Calculated properties

According to rev-vdW-DF2//r2SCAN+rVV10, the reaction HF(g) → HF(surface, split or whole) on HF-modified GaN(0001) (5.7 HF adsorbed per nm², top Ga initially 75% NH2-capped and 25% NH3-capped) (1.05 nm² supercell) (remark: not checked against measurements; the polar slab has an unscreened field) has a ΔE_r averaged over coverage from 0 to this value of -1.34 eV and a mean energy change of the reaction on going from 3.8 nm⁻² to this coverage of -1.30 eV. At the rev-vdW-DF2//r2SCAN+rVV10 level, the reaction H(surface) + 1/2 Br2(g) → Br(surface) + 1/2 H2(g) on H-terminated Ge(110) (one H per top Ge atom) with 6.6 H per nm² replaced by Br (1.36 nm² supercell) (remark: r2SCAN+rVV10 missed its lab check on metals) shows a ΔE_r averaged over coverage from 0 to this value of -1.17 eV. According to RPBE//r2SCAN+rVV10, the reaction N(g) → N(surface) on N adsorbed on clean Ru(10-10), coverage 17.4 nm⁻² (0.92 nm² supercell) (remark: r2SCAN+rVV10 missed its lab check; a rebuilt layer, which a real surface needn't reach; r2SCAN+rVV10's magnetism here may be an artefact) has a ΔE_r averaged over coverage from 0 to this value of -4.76 eV. At the r2SCAN+rVV10 level, the reaction 1/2 O2(g) → O(surface) on initially bare Ir(111), after adsorbing 1.3 O per nm² (0.76 nm² cell) (remark: this method missed its lab check) shows a ΔE_r averaged over coverage from 0 to this value of -2.00 eV. At the RPBE//r2SCAN+rVV10 level, the reaction NH3(g) → N(surface) + 3/2 H2(g) on N adsorbed on clean Nb(110), coverage 1.1 nm⁻² (0.92 nm² supercell) (remark: r2SCAN+rVV10 missed its lab check) shows a ΔE_r averaged over coverage from 0 to this value of -1.53 eV. According to HSE06//r2SCAN+rVV10, the reaction H(surface) + 1/2 I2(g) → I(surface) + 1/2 H2(g) on 4H-SiC(0001) surface with every top-layer Si capped by one H, after 1.0 H per nm² are exchanged for I (0.98 nm² supercell) (remark: r2SCAN+rVV10 missed its lab check on metals; on the hexagonally stacked one of this polytype's two terraces) has a ΔE_r averaged over coverage from 0 to this value of -0.63 eV. According to RPBE//r2SCAN+rVV10, the reaction H2O(g) → O(surface) + H2(g) on O adsorbed on clean Rh(111), coverage 4.0 nm⁻² (0.75 nm² supercell) (remark: r2SCAN+rVV10 missed its lab check; r2SCAN+rVV10's magnetism here may be an artefact) has a ΔE_r averaged over coverage from 0 to this value of 0.66 eV. According to RPBE//r2SCAN+rVV10, the reaction 1/2 S2(g) → S(surface) on S adsorbed on clean Cu(100), coverage 15.8 nm⁻² (1.01 nm² supercell) (remark: r2SCAN+rVV10 missed its lab check; a rebuilt layer, which a real surface needn't reach) has a ΔE_r averaged over coverage from 0 to this value of -1.07 eV and a mean energy change of the reaction on going from 11.8 nm⁻² to this coverage of -0.51 eV. At the RPBE//r2SCAN+rVV10 level, the reaction O(g) → O(surface) on O adsorbed on clean Au(111), coverage 27.5 nm⁻² (0.87 nm² supercell) (remark: r2SCAN+rVV10 missed its lab check; a rebuilt layer, which a real surface needn't reach) shows a ΔE_r averaged over coverage from 0 to this value of -2.63 eV. At the RPBE//r2SCAN+rVV10 level, the reaction H(surface) + 1/2 I2(g) → I(surface) + 1/2 H2(g) on H-terminated Si(110) (one H per top Si atom) with 7.2 H per nm² replaced by I (1.25 nm² supercell) (remark: r2SCAN+rVV10 missed its lab check on metals; a rebuilt layer, which a real surface needn't reach) shows a ΔE_r averaged over coverage from 0 to this value of -0.28 eV. According to HSE06//r2SCAN+rVV10, the reaction O(surface) + 2 HCl(g) → 2 Cl(surface) + H2O(g) on initially clean anatase TiO2(001) after substitution of 3.1 O atoms per nm², each by 2 Cl (1.28 nm² supercell) (remark: not checked against measurements; a rebuilt layer, which a real surface needn't reach; the starting surface has a lower form) has a mean energy change of the reaction on going from 1.6 nm⁻² to this coverage of -0.65 eV. According to RPBE//r2SCAN+rVV10, the reaction HCl(g) → HCl(surface, split or whole) on OH-terminated a-HfO2 (6.7 OH/nm² before exposure) after taking up 1.7 HCl/nm² (1.20 nm² supercell) (remark: not checked against measurements; a rebuilt layer, which a real surface needn't reach; one patch of a glass that a learned potential made) has a ΔE_r averaged over coverage from 0 to this value of -1.12 eV and a mean energy change of the reaction on going from 0.8 nm⁻² to this coverage of -1.71 eV.